Sn$_{2}$Mn in P4/mmm, No. 123 was studied in PBEsol (remark: not the ground state), where its lowest optical-branch frequency at the BZ center (negative for an imaginary mode) equals 64.62 cm⁻¹.
Within PET-OMat-S (machine-learned potential), TlCuGeS$_{4}$ in I$\bar{4}$, No. 82 is found to have a lowest optical-branch frequency at the BZ center (negative for an imaginary mode) of 64.06 cm⁻¹.
CdMgSSe in Pmc2$_{1}$, No. 26 was studied in r²SCAN+D3(BJ), where its lowest optical-branch frequency at the BZ center (negative for an imaginary mode) equals 41.63 cm⁻¹, its average ε$_{∞}$ equals 4.811 and its directionally averaged long-wavelength refractive index equals 2.193.
AlScYN$_{3}$ in P3m1, No. 156 was studied in PBEsol, where its lowest optical-branch frequency at the BZ center (negative for an imaginary mode) equals 146.6 cm⁻¹.